DFT results

Q: What does PW91 give for FeAg₃ (Pm3̄m, No. 221) (remark: not the ground state; doubtful: it includes the strain energy of another functional's geometry)?
A: The mixing energy relative to Ag and Fe in the Fm3̄m structure is 320.9 meV atom⁻¹.